Simulation summary

r2SCAN+rVV10 run on near-interface Si dangling bond with three Si back-bonds at SiO2/Si(001) in model 3, 0.8 Å into the Si from interface 2, total charge 0, reaction: Si• + NH3 → Si-NH2 + H (remark: one path at one site in one model; the bonds that change differ from those named; the released atom ends up bonded, not free; the products have a lower arrangement; not checked against measurements) finished: energy of the final state relative to the neutral dangling bond alone and NH3 in the gas = 0.19 eV